First-principles data

C1 Cl1 Gd2 (space group R-3m, rhombohedral) by DFT-HSE06 -> theoretical band-gap energy 0.00 eV
ordered Cs₁.₅K₀.₅NaAs (space group C2/m, monoclinic) by DFT-r2SCAN -> crystallographic density D_x 3.041 g/cm^3, ⟨d_NN⟩ 3.246 Å, unit-cell edge length a 12.08 Å, b 6.598 Å, lattice constant c 9.383 Å, interaxial angle β in the conventional cell 112.3 °
Rh1 Ru1 Ti2(110) surface (space group Fm-3m, cubic), 8.6 Å thick film by DFT-r2SCAN -> ⟨d_NN⟩ 2.576 Å, film thickness measured between the outermost atomic centers 6.679 Å, shortest interatomic distance d_min 2.477 Å
Co2 Sc2 Si1 (space group C2/m, monoclinic), neutral missing Si atom, supercell size: 35 atoms by DFT-r2SCAN -> electronic density of states near the Fermi level (within about 0.4 eV) 0.886 states/eV per atom
ScPd4Au5 (space group P-1), (001) surface, 18.2 Å film by DFT-HSE06 -> electronic density of states near the Fermi level (within about 0.2 eV) 0.250 states/eV per atom
Bi3 Pd4(101) surface (space group I4/mmm, tetragonal), 3.5 Å thick film by DFT-HSE06 (remark: doubtful) -> work function Φ 4.56 eV
Ga2 Mg6 Sr1 (space group P4/mmm, tetragonal), neutral missing Mg atom (site 3 of 3), supercell size: 36 atoms by DFT-r2SCAN -> electronic density of states near the Fermi level (within about 0.4 eV) 0.394 states/eV per atom
Al1 Li1 Se2(110) surface (space group I-42d, tetragonal), 6.2 Å thick film by DFT-HSE06 -> ⟨d_NN⟩ 2.360 Å, film thickness measured between the outermost atomic centers 4.654 Å, shortest interatomic distance d_min 2.241 Å
SrAu2Ga2Sn (space group P-3m1), (11-20) surface, 6.8 Å film by DFT-HSE06 -> work function Φ 3.70 eV
ordered Cd₀.₅Zn₀.₅Se (space group Pmn2₁, orthorhombic), neutral missing Se atom (next to 3 Cd and 1 Zn), 32 atoms per supercell, pure elements as reference by DFT-PBEsol -> defect formation energy 2.21 eV
Ba2 Cu4 O8 Y1 (space group Cmmm, orthorhombic) by DFT-r2SCAN -> electronic density of states near the Fermi level (within about 0.4 eV) 0.214 states/eV per atom
Cu2 La5 Pd1 (space group Fmmm, orthorhombic) by DFT-HSE06 -> electronic density of states near the Fermi level (within about 0.4 eV) 0.980 states/eV per atom
ordered GaP₀.₅As₀.₅(11-20) surface (space group R-3m, rhombohedral), 9.8 Å thick film by DFT-r2SCAN -> γ_surf 0.83 J/m2
Hf1 Ir2 Y1(110) surface (space group P4/mmm, tetragonal), 6.8 Å thick film by DFT-PBEsol -> electronic density of states near the Fermi level (within about 0.2 eV) 0.546 states/eV per atom
Nb1 Ru3(100) surface (space group I4/mmm, tetragonal), 7.7 Å thick film by HSE03 -> theoretical band-gap energy 0.00 eV; vs experiment: bulk Nb1 Ru3 (phase not stated): band gap 0 eV (a metal, no gap)
K2NiF4-type K₂ZnF₄, O substituting for F (6-fold site), 1/20 substitution by r2SCAN+D3(BJ)-ATM -> substitution energy 3.81 eV
C1 Si4 Sn3 (space group Cm, monoclinic) by MACE-MPA-0 (machine-learned potential) -> volume per atom 21.2 A^3/atom
ordered Cd₀.₈Zn₀.₂S₀.₆Se₀.₄(010) surface (space group Cm, monoclinic), 8.2 Å thick film by DFT-r2SCAN -> E_vac − E_VBM 6.15 eV
In2 Mg1 Sr8 (space group Immm, orthorhombic) by DFT-r2SCAN -> unit-cell edge length a 5.763 Å, b 9.746 Å, lattice constant c 16.41 Å
Co3 Fe1 Pd3(010) surface (space group Imm2, orthorhombic), 7.1 Å thick film by DFT-PBEsol -> electronic density of states near the Fermi level (within about 0.2 eV) 1.094 states/eV per atom, spin polarisation of the electronic states near the Fermi level -71.16 %, largest atomic spin magnetic moment 2.995 μB
Mg1 N1 Sc2(11-20) surface (space group P6₃/mmc, hexagonal), 8.0 Å thick film by r2SCAN+D3(BJ)-ATM -> electronic density of states near the Fermi level (within about 0.2 eV) 0.954 states/eV per atom
S5 Se3 V1 W3 (space group Pm, monoclinic), neutral missing Se atom (site 1 of 3), supercell size: 24 atoms by r2SCAN+rVV10+SOC -> electronic density of states near the Fermi level (within about 0.4 eV) 0.305 states/eV per atom
ordered In₀.₂₅Ga₀.₇₅As (space group Pm-3m, cubic) by GFN1-xTB (tight binding) -> G_VRH 27.26 GPa, Young's modulus E in the Hill approximation 73.64 GPa, ν (Hill average) 0.351
C8 Mo1 Nb1 Zr6 (space group C2/m, monoclinic), P substituting for C (site 2 of 4), 1/24 substitution by r2SCAN-L (remark: doubtful: the cells may differ in a second way, such as a distortion that only some of them made, so their differences needn't come from the stated change) -> electronic density of states near the Fermi level (within about 0.4 eV) 0.214 states/eV per atom